First-principles data

At the r2SCAN level, niobium carbide deposited on germanium(111) shows an interface energy E_int of 0.88 J/m².